{"formula": "MoOCl2* → MoCl2* + O* on Mo(321)", "xc": "harmonic transition-state theory on optB88-vdW//rev-vdW-DF2", "remark": "the same calculation in rev-vdW-DF2 missed its lab check on barriers", "log10 of the forward rate constant in s⁻¹ (200 °C)": 9.3, "log10 of the forward rate constant in s⁻¹ (300 °C)": 10.0, "log10 of the forward rate constant in s⁻¹ (400 °C)": 10.4, "log10 of the backward rate constant in s⁻¹ (300 °C, per site at unit coverages)": 5.5}
{"formula": "CHCHO* dissociation into HCO* and CH* on Ru(0001)", "xc": "harmonic transition-state theory on r2SCAN+rVV10//rev-vdW-DF2", "remark": "the same calculation in rev-vdW-DF2 missed its lab check on barriers", "log10 of the forward rate constant in s⁻¹ (200 °C)": 8.4, "log10 of the forward rate constant in s⁻¹ (300 °C)": 9.2, "log10 of the forward rate constant in s⁻¹ (400 °C)": 9.7, "log10 of the backward rate constant in s⁻¹ (300 °C, per site at unit coverages)": 6.0}
{"formula": "Rh(CO)2* dissociation into Rh(CO)* and CO* on Rh(211)", "xc": "harmonic transition-state theory on r2SCAN+rVV10//rev-vdW-DF2", "remark": "the same calculation in rev-vdW-DF2 missed its lab check on barriers; the slab's lower magnetic state isn't used", "log10 of the forward rate constant in s⁻¹ (200 °C)": 10.3, "log10 of the forward rate constant in s⁻¹ (300 °C)": 10.7, "log10 of the forward rate constant in s⁻¹ (400 °C)": 10.9, "log10 of the backward rate constant in s⁻¹ (300 °C, per site at unit coverages)": 9.5}